{"formula": "Ti2AlN", "sg": "P6_3/mmc, No. 194", "case": "Bi_Ti, on 1 of 16 sublattice sites", "xc": "LDA", "electronic density of states near the Fermi level (within about 0.4 eV) [states/eV per atom]": 0.468}